First-principles data

compound, case, theory, remark, result
Si, "Sb-N pair (Sb_Si–N_i), N↑ − N↓ equivalent to 1 μB at q = +1 and 0 μB at q = 0", DD-r²SCAN, -, "generalized coordinate change ΔQ, charge states +1/0 4.72 amu^½ Å; maximum atomic displacement between charge states +1 and 0 0.30 angstrom"
pristine (0001) facet of Co, "ordered monolayer of the phosphonic acid C11H23O3P (R-PO(OH)2 → RPO3H* + ½ H2, R = undec-10-enyl), coverage 3.81 molecules nm⁻², 1 per surface cell", BEEF-vdW on rev-vdW-DF2 geometries, this kind of calculation missed its lab check; such changes were mostly too negative, ΔWF upon coating -1.14 eV
IrAl(110) (CsCl type) + 0.25 ML self-adatoms (random lattice sites), "mean of 2 realizations, slab cross-section 101 Å²", PBEsol + Boltzmann transport, the same calculation in r2SCAN missed its lab check on pure metals; a wider cell would probably scatter more, "degree of diffuse electron scattering, 1 - p (0 when purely specular) 0.519; Δρ·d per surface, thick-film limit, averaged over current directions 21.20 μΩ cm nm; surface-scattering contribution to the resistivity–thickness product per surface, thick-film limit, current along [001] 19.35 μΩ cm nm; surface-scattering contribution to the resistivity–thickness product per surface, thick-film limit, current along [1-10] 22.95 μΩ cm nm"
aqueous oxidation of the Si-Si bond of Si(OH)3-SiH3 (a cluster model of silicon) by H2O2 with H3O⁺, "1 mol dm⁻³ preassociated etchant, 3 further water molecules treated explicitly, oxidation in more than one elementary step", ωB97M-V/SMD//B3LYP-D4, this method missed its lab check, Gibbs free energy of activation ΔG‡ at 25 °C for the greatest climb from the reactants or any previously reached minimum 93.0 kJ/mol; log10 of the Eyring rate constant per bond (s⁻¹) at 25 °C and 1 M preassociated etchant -3.5